Compound  Space group  Case  Theory  Remark  net magnetization [μB per atom]  measured
kappa-Fe3AlC  Pm-3m  +1.5% uniaxial strain along [001]  LDA (VWN)  -  0.30  -
Al1 La2 O6 Ru1  R-3, No. 148  ε_[0001] = -0.5%, uniaxial  r²SCAN  -  0.10  -
O8 Ta1 V2 W1  Cmm2, No. 35  constrained to the TaNb2WO8 lattice  PBE  -  0.26  -
Mn1 Se2 Zn1  P3m1, No. 156  -2.4% equibiaxial strain in (11-20)  PBE  -  1.25  -
Ni1 P1 S3  C2/m, No. 12  -  rVV10  -  0.00  -
Bi1 Mn1 Rb1  P4/nmm, No. 129  -  LAK  -  0.00  -
Mn3 O6 Te1  R-3, No. 148  -1.5% equibiaxial strain in (11-20)  LDA+U  not the ground state  1.50  -
BaSrCrBiSe6  F-43m  -  AM05  -  0.23  -
Fe1 Ni3  C2/m, No. 12  -  LDA  -  1.12  Fe1 Ni3 (Cu3Au type, Pm-3m): saturation moment per atom = 1.2 μB (ordered, approximate)
CrTaO4  Cmmm  -1% biaxial strain in the (001) plane  PBE  -  0.50  -
Fe5Pt3  Im-3m  on the lattice of Fe5Ni3  SCAN  -  1.96  -
Nb1 O6 Pb2 Ti1  P4/mmm, No. 123  ε_[110] = +3%, uniaxial  HSE03  doubtful: a missing or small moment may come from starting with too little spin, or none  0.00  -
hexagonal Co3N  -  -  RPBE  -  0.74  -
As2 Co1 Mn1 Sr1  I-4m2, No. 119  -1.6% equibiaxial strain in (001)  LDA  -  0.26  -
S4 Sb1 V1  P-6m2, No. 187  -  PBE+D3(BJ)  -  0.13  -
MnGeS2  C2/m  -  TPSS  -  0.00  -